DFT results

ScNbSe6, sheet
functional: PBE
remark: doubtful
work function: 5.43 eV